Computed values

compound	symmetry	case	method	remark	result
Pt4Mo	I4/m	-	PET-OMat-S (machine-learned potential)	-	bulk modulus B 258 GPa
WNiO4	P2/c	Ni-site P (PNi), 1 in 4	r²SCAN+rVV10	not the ground state	substitution energy 1.88 eV
AlGa3Sc2N6	Cmmm	-	r2SCAN	-	formation enthalpy -0.98 eV/atom
Al3Rh2Ti	P4/mmm	(110)-oriented surface, 6.2 Å film	HSE06	doubtful: it includes the strain energy of another functional's geometry	surface energy per unit area 2.04 J/m^2
NaIrS2	P-3m1	-	PET-OMat-S+D3(BJ) (machine-learned potential)	-	formation enthalpy -0.82 eV/atom
Ag2BaSb2	P4/nmm	-	r2SCAN	-	atomic volume 27.3 Å3/atom
Nb3Bi4LiO14	C2/c	neutral O-site vacancy (VO) (site 3 of 7), 44-atom cell, from the pure elements	HSE06	-	energy of formation 4.32 eV
Zn4PdPt5	P4/mmm	(101)-oriented surface, 11.1 Å film	HSE06	doubtful: it includes the strain energy of another functional's geometry	surface energy per unit area 1.80 J/m^2
Mn3Ge	Pm-3m	-	PBEsol	-	length of lattice vector a 3.592 Å
ordered Hf0.5Ti0.5Ga	P4/mmm	Hf-site Mo (MoHf), 1 in 8	HSE06	-	substitution energy 0.67 eV
RuAl2	I4/mmm	Si substituting for Ru, 1 in 9	HSE06	-	calculated highest occupied to lowest unoccupied eigenvalue gap 0.000 eV
Nb5Te4	I4/m	-	HSEsol	-	DOS within ~0.4 eV of E_F 0.472 states/eV per atom